| Compound | Case | Method | Remark | Result |
|---|---|---|---|---|
| ClF₃ on clean InP(110) | not dissociated, surface concentration 0.68E14 cm-2 | r2SCAN+rVV10 | at best metastable, as a reacted form is lower in r2SCAN+rVV10 | adsorbate charge state from Bader charge analysis (net charge, electron gain negative) -0.77 e; vacuum level shift upon adsorption 0.65 eV |
| clean GaSb(110) surface | reaction Zn(CH3)2(g) → ZnCH3* + CH3* (dissociative adsorption; ZnCH3 goes to the Sb atom and CH3 to the Ga atom) at two bonded surface atoms (bare Ga and bare Sb), cell cross-section 1.58 nm² parallel to the surface | RPBE//r2SCAN+rVV10 | not checked against measurements | adsorption energy prior to reaction, negative for binding 0.33 eV; reaction energy ΔE, separated reactants → product -0.24 eV |
| amorphous InGaO_x (In/Ga = 1/2) | O atom (bonded to 2 In and 2 Ga at 1.88 to 2.36 Å), pristine, quenched model 6 | LAK on r2SCAN geometries | such values missed their lab check; a learned potential made the glass | ¹⁷O quadrupolar coupling constant C_Q -2.42 MHz |
| α-cristobalite SiO2(101) with 4.9 single silanols per nm² | band of the rock of CH3 bonded to Si (the highest in wavenumber of 3 such; 3 modes per cell) at the reacting site before the step O-SiMe3* + AlMe2(OiPr) → O-AlMe(OiPr)* + SiMe4 (earlier: SiMe3(NMe2) binds at O-H and loses NMe2 as HNMe2), 1.6 nm² cell | PBEsol | not checked against measurements; rough, from few k-points | infrared band strength per cell, summed over the two in-plane axes 390 km/mol |
| Si₃H₈* → SiH₃SiHSiH₃* + H*, Co/Si-terminated CoSi(100), 1.3 iPr-amd nm⁻² precoverage | 1.56 nm² cell, iPr-amd: N,N'-diisopropylacetamidinate | r2SCAN+rVV10//rev-vdW-DF2 | the same calculation in rev-vdW-DF2 missed its lab check on clean surfaces' barriers; the slab's lower magnetic state isn't used | reverse barrier referenced to the products adsorbed separately 0.07 eV; saddle-point energy with respect to the gaseous reactant -3.47 eV |
| clean GaN(101̄0) surface | ordered monolayer of the phosphonic acid C18H39O3P (R-PO(OH)2 → RPO3H* + H*, R = octadecyl, H* on a surface anion), grafting density 4.06 molecules/nm², 2 per simulation cell | BEEF-vdW on rev-vdW-DF2 geometries | this kind of calculation missed its lab check; such changes were mostly too negative; protons moved, so the layer isn't quite the equation's product | coating-induced vacuum level shift without band bending 0.45 eV |
| hydroxylated monoclinic ZrO2(-111), with 4.5 bridging OH per nm² | surface Zr atom (bonded to 6 O and H; 1.3 Å below the adsorbate-free surface's top heavy atom) beside the adsorbed product of the step O-H* + SiH2Cl2 → O-SiH2Cl* + HCl, coverage 0.75 per nm² | HSE06 ΔSCF on r2SCAN+rVV10 geometries | its lab check passed, but had no case like this; its calibration, in a metal, may not carry over; the product may have lower forms; less sure for a transition metal in a compound | Zr 3d5/2 BE (vs. E_vac of the adsorbate-free surface, one-point calibration to experiment) 186.26 eV |
| breaking of the Ge-O bond by HCl(aq) in germanium silicate modeled as the cluster GeF₃-OSi(OH)₃ | extra explicit H2O: 3, etchant: 1 mol/L, preassociated, mechanism: associative | ωB97M-V/SMD//B3LYP-D4 | this method missed its lab check; the change with temperature is unreliable | Gibbs free energy of activation ΔG‡ at 80 °C for the greatest climb from the reactants or any previously reached minimum 29.9 kJ/mol; per-bond log10 TST rate (rate in s⁻¹) for 1 M preassociated etchant at T = 80 °C 8.4 |